## W3Se2Te4 [P-6m2], -0.8% [0001] uniaxial strain
r2SCAN+rVV10 results
remark: without LO-TO splitting
highest zone-center phonon: 292 cm-1